- ordered Sn0.5Si0.5P [R3m, #160]: DFT (r2SCAN) density 3.55 g/cm³, energy above competing phases 144 meV/atom
- Ni9H [I4/mmm, #139]: DFT (r2SCAN) energy above competing phases 18 meV/atom, cohesive energy 4.41 eV/atom, states at Fermi level 1.14 per eV per atom